| Formula | Space group | Theory | Remark | Result |
|---|---|---|---|---|
| rhombohedral CoNi5Al9 | R3, no. 146 | PET-OMat-S (machine-learned potential) | - | G_VRH 80.74 GPa; Young's modulus E in the Hill approximation 201.4 GPa; max. Γ phonon freq. (computed cell) 392.4 cm⁻¹; E_mix (ref. Co2Al3 and Ni2Al3, both P-3m1) -3.242 meV per atom; ν_VRH 0.247; vL (polycrystal) 7.091 km/s |
| tetragonal Ti5MoZn4 | P4/mmm, no. 123 | SevenNet-l3i5 (machine-learned potential) | - | G_VRH 28.97 GPa; Young's modulus E in the Hill approximation 80.30 GPa; C11 137.8 GPa; C12 115.6 GPa; C13 107.8 GPa; C33 123.3 GPa |
| rhombohedral CaGa2SnO6 | R-3, no. 148 | SevenNet-0 (machine-learned potential) | - | G_VRH 49.10 GPa; Young's modulus E in the Hill approximation 127.6 GPa; C11 243.1 GPa; C12 105.0 GPa; C13 48.03 GPa; C33 132.0 GPa |
| rhombohedral Ag6AsPO8 | R3, no. 146 | MACE-MPA-0 (machine-learned potential) | - | G_VRH 10.82 GPa; Young's modulus E in the Hill approximation 30.61 GPa; max. Γ phonon freq. (computed cell) 906.4 cm⁻¹; E_mix (ref. Ag3PO4 and Ag3AsO4, both R3c) 2.051 meV per atom; ν_VRH 0.415; vL (polycrystal) 3.493 km/s |
| rhombohedral Hf3Ti3VN7 | R3m, no. 160 | PET-OMat-S (machine-learned potential) | - | G_VRH 146.3 GPa; Young's modulus E in the Hill approximation 368.5 GPa; C11 437.9 GPa; C12 155.1 GPa; C13 172.7 GPa; C33 420.0 GPa |
| monoclinic Ca3Y3P3TeS2 | Cm, no. 8 | HSE | - | G_VRH 45.12 GPa; Young's modulus E in the Hill approximation 109.9 GPa; E_mix (ref. CaYPTe and CaYPS, both R3m) 24.18 meV per atom; ν_VRH 0.217; vL (polycrystal) 5.756 km/s; S-wave velocity of the polycrystalline material 3.459 km/s |
| monoclinic CoCu5 | Pm, no. 6 | PET-OMat-S (machine-learned potential) | - | G_VRH 54.62 GPa; Young's modulus E in the Hill approximation 146.1 GPa; ν_VRH 0.337; vL (polycrystal) 4.987 km/s; S-wave velocity of the polycrystalline material 2.471 km/s; θD from elastic constants 364.2 K |
| tetragonal MnCo8 | I4/mmm, no. 139 | PET-OMat-S (machine-learned potential) | - | G_VRH 77.31 GPa; Young's modulus E in the Hill approximation 198.9 GPa; C11 279.3 GPa; C12 65.70 GPa; C13 124.6 GPa; C33 208.1 GPa |
| tetragonal LaPdGeP | P4/nmm, no. 129 | PET-OMat-S (machine-learned potential) | - | G_VRH 35.99 GPa; Young's modulus E in the Hill approximation 93.90 GPa; C11 121.1 GPa; C12 61.51 GPa; C13 53.43 GPa; C33 142.6 GPa |
| rhombohedral MnFeNi2 | R3m, no. 160 | r²SCAN | doubtful | G_VRH 66.77 GPa; Young's modulus E in the Hill approximation 176.5 GPa; C11 276.8 GPa; C12 114.6 GPa; C13 92.00 GPa; C33 337.4 GPa |
| cubic GeSe | - | LDA | - | G_VRH 53.79 GPa; Young's modulus E in the Hill approximation 129.7 GPa; C11 205.8 GPa; C12 7.29 GPa; C44 34.79 GPa; ν_VRH 0.206 |
| monoclinic Ag2HgSnS3Te | Cm, no. 8 | SevenNet-l3i5+D3(BJ) (machine-learned potential) | - | G_VRH 9.44 GPa; Young's modulus E in the Hill approximation 26.20 GPa; ν_VRH 0.389; vL (polycrystal) 2.917 km/s; S-wave velocity of the polycrystalline material 1.246 km/s; θD from elastic constants 141.7 K |
| cubic AlP | - | PBEsol+D3(BJ) | - | G_VRH 45.58 GPa; Young's modulus E in the Hill approximation 117.3 GPa; C11 131.7 GPa; C12 71.24 GPa; C44 60.04 GPa; ν_VRH 0.286 |
| rhombohedral CdHg4Se2Te3 | R3m, no. 160 | GGA-PBEsol | - | G_VRH 13.74 GPa; Young's modulus E in the Hill approximation 37.38 GPa; C11 67.53 GPa; C12 35.41 GPa; C13 30.82 GPa; C33 72.24 GPa |
| monoclinic K2CdCl4 | C2/m, no. 12 | GGA-PBEsol | - | G_VRH 9.14 GPa; Young's modulus E in the Hill approximation 23.24 GPa; ν_VRH 0.271; vL (polycrystal) 3.145 km/s; S-wave velocity of the polycrystalline material 1.762 km/s |
| monoclinic Ir2Sn3 | C2/c, no. 15 | PET-OMAD-S (machine-learned potential) | - | G_VRH 46.53 GPa; Young's modulus E in the Hill approximation 123.4 GPa; ν_VRH 0.326; vL (polycrystal) 3.946 km/s; S-wave velocity of the polycrystalline material 2.007 km/s; θD from elastic constants 241.6 K |
| tetragonal MgVGe | P4/nmm, no. 129 | MACE-MPA-0 (machine-learned potential) | - | G_VRH 28.91 GPa; Young's modulus E in the Hill approximation 76.99 GPa; C11 93.30 GPa; C12 79.63 GPa; C13 46.35 GPa; C33 156.0 GPa |
| Rb8Pt2As3P | Cm | MACE-MPA-0 (machine-learned potential) | - | G_VRH 4.38 GPa; Young's modulus E in the Hill approximation 11.88 GPa; max. Γ phonon freq. (computed cell) 345.2 cm⁻¹; E_mix (ref. Rb4PtAs2 and Rb4PtP2, both R-3m) 0.183 meV per atom; ν_VRH 0.356; vL (polycrystal) 2.251 km/s |
| monoclinic Ba2MnO3 | C2/c, no. 15 | GGA-PBEsol | not the ground state | G_VRH 34.66 GPa; Young's modulus E in the Hill approximation 91.01 GPa; largest local spin magnetic moment μ_spin 3.776 μ_B; ν_VRH 0.313 |
| monoclinic Ba3RuPd4Au4 | P2, no. 3 | PET-OMat-S (machine-learned potential) | - | G_VRH 29.54 GPa; Young's modulus E in the Hill approximation 78.77 GPa; max. Γ phonon freq. (computed cell) 174.2 cm⁻¹; ν_VRH 0.334; vL (polycrystal) 3.304 km/s; S-wave velocity of the polycrystalline material 1.651 km/s |
| monoclinic Pt4CoNiCu8 | P2/m, no. 10 | PET-OMat-S (machine-learned potential) | - | G_VRH 71.24 GPa; Young's modulus E in the Hill approximation 188.3 GPa; max. Γ phonon freq. (computed cell) 264.4 cm⁻¹; E_mix (ref. Pt2NiCu4 and Pt2CoCu4, both R-3m) 3.620 meV per atom; ν_VRH 0.322; vL (polycrystal) 4.598 km/s |
| tetragonal V4Co5 | I4/mmm, no. 139 | PET-OMat-S (machine-learned potential) | - | G_VRH 83.63 GPa; Young's modulus E in the Hill approximation 222.1 GPa; C11 305.0 GPa; C12 165.6 GPa; C13 181.3 GPa; C33 272.6 GPa |
| Mg2CdZnTe4 | R3m | MACE-MPA-0 (machine-learned potential) | - | G_VRH 13.42 GPa; Young's modulus E in the Hill approximation 35.88 GPa; C11 57.87 GPa; C12 27.19 GPa; C13 23.43 GPa; C33 66.02 GPa |
| half-Heusler TiNiGe | F-43m, no. 216 | r²SCAN | - | G_VRH 94.22 GPa; Young's modulus E in the Hill approximation 236.2 GPa; C11 268.4 GPa; C12 105.5 GPa; C44 103.9 GPa; ν_VRH 0.254 |